Simulation summary

Crystal	Space group	Case	Method	Surface energy [J/m²]
BaHfSe$_{3}$	Cmcm	(0 0 1) face, film 5.2 angstroms in thickness	PBEsol	0.34